Simulation summary

Ni5Ir2Ga [Fmmm]
functional: DFT (r2SCAN)
theoretical band gap: 0.0 eV